Calculations on a C atom (bonded to H, N and C; one of 2 alike) of intact adsorbed pyridine on hydroxylated monoclinic (-111) HfO₂ with surface densities of 2.3 × 10¹⁴ cm⁻² terminal OH, 2.3 × 10¹⁴ cm⁻² bridging OH and 2.3 × 10¹⁴ cm⁻² H₂O (coverage 0.76 per nm²) with PBEsol ΔSCF on r²SCAN+rVV10 geometries (remark: its lab check passed, but had no case like this) yield a binding energy E_b of the carbon 1s level with respect to the vacuum level of the surface without adsorbates (calibrated to one measured line) of 291.03 eV.

Calculations on a C atom (bonded to 3 H and C; one of 3 alike) of intact adsorbed tBuNH2 on adsorbate-free Ir(111) (coverage 0.98 per nm²) with r²SCAN ΔSCF on r²SCAN+rVV10 geometries (remark: its lab check passed, but had no case like this) yield a binding energy of the C 1s photoemission line (zero at the Fermi level, calibrated using one measured line) of 284.35 eV.